Within DFT (r2SCAN), a solute In atom at the [001] symmetric tilt CSL boundary Σ17(410) in fcc Cu (one solute atom per 0.79 nm²) (remark: only its sign was checked against measurements) is found to have a change in Griffith work of interfacial separation per solute atom (Rice-Wang, negative if embrittling), solute kept at the site where cleavage finds it of -0.10 eV and a W_sep(segregated) − W_sep(clean), as-cleaved solute position of -0.02 J/m2. Within DFT-PBEsol, P at the Σ19 (116)[1-10] symmetric tilt grain boundary in bcc Mo (one solute atom per 0.61 nm²) (remark: only its sign in r2SCAN was checked against measurements) is found to have a solute-induced change in the work of separation per solute atom in the Rice-Wang model, lowest-energy site on either fracture surface (negative = embrittling) of -0.62 eV. Al3Sc (L12, Cu3Au structure type), Σ5 (310)[001] symmetric tilt GB, W on Al site (one solute atom per 1.06 nm²) was studied in RPBE (remark: not checked against measurements), where its change in Griffith work of interfacial separation per solute atom (Rice-Wang, negative if embrittling), solute kept at the site where cleavage finds it equals 1.03 eV. Within RPBE, interfacial Ta in the Ru(0001)/N-TiN(111) coincidence interface (N-terminated TiN) (one solute atom per 1.01 nm², matched at 16:13 surface cells, rotated by 13.9°, TiN strained by 0.3% and 0.3%) (remark: the same calculation in r2SCAN missed its lab check; an idealized interface, with no sites tried inside the TiN) is found to have an effect of solute on work of separation, per solute atom, Rice-Wang (positive = cohesion-enhancing, negative = embrittling), TiN-side fracture surface carrying the solute of 0.31 eV. Within DFT (r2SCAN), B interstitial at the coincidence-site-lattice interface between RuAl(110) and Ti-terminated TiN(111) (one solute atom per 1.64 nm², matched at 13:21 surface cells, rotated by 11.3°, TiN strained by 1.7% and -1.2%) (remark: this method missed its lab check; an idealized interface, with no sites tried inside the TiN; the conductor would break within itself first) is found to have an effect of solute on work of separation, per solute atom, Rice-Wang (positive = cohesion-enhancing, negative = embrittling), TiN-side fracture surface carrying the solute of 0.94 eV and a change in work of separation per unit area, solute on the TiN fracture surface of 0.09 J/m2. Within RPBE, the Al3Sc(111)/Ti-terminated TiN(111) coincidence interface with an interstitial C atom (one solute atom per 0.87 nm², matched at 1:4 surface cells, rotated by 0°, TiN strained by -3.4% and -3.4%) (remark: the same calculation in r2SCAN missed its lab check; an idealized interface, with no sites tried inside the TiN; the conductor would break within itself first) is found to have an effect of solute on work of separation, per solute atom, Rice-Wang (positive = cohesion-enhancing, negative = embrittling), Al3Sc-side fracture surface carrying the solute of 0.06 eV. Within DFT-PBEsol, Mo at the Rh(111)/α-quartz SiO2(0001) coincidence interface with O-terminated SiO2 (one solute atom per 0.81 nm², matched at 13:4 surface cells, rotated by 13.9°, SiO2 strained by -1.5% and -1.5%) (remark: the same calculation in r2SCAN missed its lab check; an idealized interface, with no sites tried inside the SiO2; the fracture surfaces are metastable; the bare oxygen-rich face may have a lower form) is found to have a Rice-Wang change in work of separation per solute atom, solute on the Rh fracture surface (negative if embrittling) of 0.88 eV. Within RPBE, hcp Ru (10-11)[1-210] symmetric tilt grain boundary containing Hf (one solute atom per 0.66 nm²) (remark: only its sign in r2SCAN was checked against measurements) is found to have a change in Griffith work of interfacial separation per solute atom (Rice-Wang, negative if embrittling), solute kept at the site where cleavage finds it of -0.27 eV.